Calculated properties

| Formula | Space group | Theory | −ΔH_f per unit mass (RPA) [kJ/g] |
|---|---|---|---|
| orthorhombic YVB4 (yttrium vanadium boride) | Pbam, #55 | derived from the RPA on formation and cohesion (on PBEsol's orbitals) | 2.409 |